First-principles data

1. ZrO2(100) [P42/nmc] covered by GaSb(110) [F-43m]: r2SCAN+rVV10 W_sep 0.79 J m-2, shortest interatomic distance across the interface 1.82 Å, interface dipole barrier 1.42 eV
2. BeMn gate on a-SiO2: r2SCAN (remark: a learned potential made the glass) EWF 3.980 eV, work function Φ of the detached electrode 4.230 eV
3. Ga in place of Si at the interface of Y3Si5(0001) on Si(111), 1.3×10¹⁴ per cm²: HSE06 (remark: a nearly equal site gives another shift; an idealized interface; the same calculation in r2SCAN failed its lab check) relative energy when substituting for Si in the bulk-like region of Si (main interface site = 0) 1.00 eV, substitutional impurity energy in the third atomic plane of silicon, referenced to the principal interface site 0.40 eV, solute energy relative to the main interface site (Si site, second atomic layer on the Si side) 0.00 eV, energy at the Si site in the second atomic layer of Y3Si5 relative to the main interface site 0.05 eV, substitutional impurity energy on the silicon site in the bulk region of Y3Si5, referenced to the principal interface site -0.07 eV
4. B6P(01-12) [R-3m]/ZrO2(210) [Pca21] heterostructure: r2SCAN+rVV10 with HSE06 band edges valence band offset ΔE_v (positive if lower in the substrate) 2.95 eV, conduction band offset ΔE_c (positive if lower in the substrate) 0.65 eV
5. F-43m GaAs(110) on P-4m2 Ga2AsP(112) [zincblende (110)], fit 2: r2SCAN+rVV10 W_sep 1.81 J m-2, shortest interatomic distance across the interface 2.36 Å, interface dipole potential step -0.03 eV
6. ScCo on InAs(001): r2SCAN interfacial energy -0.07 J m-2
7. interfacial indium impurity on silicon lattice sites, TiSi(111) on Si(001), at a coverage of 1.12 × 10¹⁴ atoms cm⁻²: r2SCAN (remark: a nearly equal site gives another shift; an idealized interface; this method failed its lab check) n-SBH shift relative to the undoped interface 0.15 eV
8. AlInAs2(112) [P-4m2] [zincblende (110)] covered by ZnGeAs2(110) [I-42d], coincidence cell 2: r2SCAN+rVV10 W_sep 1.58 J m-2, shortest interatomic distance across the interface 2.43 Å, interface dipole potential step 0.18 eV
9. Ru(0001)/Ta2O5(100) interface: r2SCAN+rVV10 with HSE06 band edges electron injection barrier 1.16 eV
10. Fm-3m CoSi2(110) on P-4m2 HgCdTe2(112) [zincblende (110)]: r2SCAN+rVV10 shortest interatomic distance across the interface 2.44 Å, interface dipole barrier 0.47 eV
11. film of NiZn on AlN(10-10): r2SCAN interfacial energy 2.35 J m-2
12. InVO4(001) [Cmcm] covered by MgPd(110) [Pm-3m]: r2SCAN+rVV10 (remark: this method failed a lab check: work of separation) W_sep 1.88 J m-2
13. Pd(111)/Al-terminated V2AlC(0001) interface: r2SCAN+rVV10 interface distance d_int 2.01 Å
14. Si3N4(10-10) [P31c]/LaAsTe(001) [Pnma] heterostructure: r2SCAN+rVV10 with HSE06 band edges valence band offset ΔE_v (positive if lower in the substrate) -2.38 eV, conduction band offset ΔE_c (positive if lower in the substrate) 3.31 eV
15. monolayer PdS2 on Ti(0001): r2SCAN+rVV10 (remark: the sheet didn't stay whole) unrelaxed interfacial cleavage energy 7.402 J m-2, vertical distance between the monolayer and the surface 1.453 Å, contact work function 4.611 eV, vacuum level shift on adding the 2D layer 0.785 eV
16. CdSnP2(100) [I-42d]/GaAs(100) [F-43m] heterostructure, coincidence cell 2: r2SCAN+rVV10 with HSE06 band edges (remark: not checked against measurements) valence band offset ΔE_v (positive if lower in the substrate) -0.38 eV, conduction band offset ΔE_c (positive if lower in the substrate) -0.49 eV
17. Fm-3m Ni(111) on Pa-3 ZnSe2(110): r2SCAN+rVV10 with HSE06 band edges (remark: this method failed a lab check: a barrier's change between two metals on one substrate) electron injection barrier 1.31 eV, hole injection barrier 0.34 eV
18. MoTeS/HgI2 van der Waals heterostructure: HSE06 with r2SCAN's spin-orbit shift calculated bandgap of the bottom layer 2.560 eV, calculated bandgap of the top layer 1.490 eV
19. TiSe(10-10) [P63/mmc]/Sr4As2O(001) [I4/mmm] stack: r2SCAN+rVV10 with HSE06 band edges (remark: this method failed a lab check: a barrier's change between two metals on one substrate) electron injection barrier 0.40 eV, hole injection barrier 1.35 eV
20. YIn on F-terminated diamond(110): r2SCAN interfacial energy -6.62 J m-2
21. crystalline HfTaN2 gate on a-Al2O3, interfacial oxygen 7 nm⁻²: r2SCAN with HSE06 band edges (remark: a learned potential made the glass; doubtful) hole injection barrier 3.358 eV
22. film of TiNi3 on ZnTe(001): r2SCAN interfacial energy 1.23 J m-2
23. LaRh2(110) [Fd-3m] covered by Co2FeSi(110) [Fm-3m]: r2SCAN+rVV10 W_sep 3.51 J m-2, shortest interatomic distance across the interface 2.35 Å, contact potential difference V_CPD 1.16 eV
24. a-SiO2/largely crystalline HfO2 with an oxide layer holding 10.9×10¹⁴ Po cations per cm²: r2SCAN (remark: a learned potential made the glass; this method failed its lab check) added thickness 4.678 Å, formation energy per cation from the crystalline oxide 0.000 eV